Compound & Space group & Case & Method & Remark & E_strain [meV atom⁻¹] & σ (uniaxial, tension positive) [GPa] \\
\hline
tungsten chromium oxide (WCrO4) & Cmmm, orthorhombic & under uniaxial strain of +1.5% in the [001] direction, other dimensions fixed & MACE-MPA-0 (machine-learned potential) & doubtful: it relaxed to a cell whose proportions differ from the given one's by over 8% & 3.251 & 6.057 \\